Simulation summary

At the HSE06 hybrid DFT level, an interstitial O2 molecule in amorphous In-Ga-Zn oxide (In:Ga:Zn = 5:1:6) (at a site beside a void where it rests at charge 0 as a triplet O2 molecule, with O bonded to In at 2.64 Å, and O bonded to Zn at 2.29 Å, Zn at 2.38 Å) (remark: a learned potential made the glass; not checked against measurements, and a related check on crystals missed; one site in one model; includes a lasting rearrangement of the glass) shows an effective correlation energy U of -0.17 eV.
According to PBE0-D3(BJ)//ωB97X-D3(BJ), the gas-phase ligand exchange Ru(dmpd)2 + AlH3 → RuH(dmpd) + AlH2(dmpd) (dmpd: 2,4-dimethylpentadienyl) (remark: not checked against measurements; one step's saddle wasn't found in DFT) has a transition-state enthalpy at 298 K (relative to the separated reactants, singlet path, step 1 of 2) of 15.8 kJ/mol.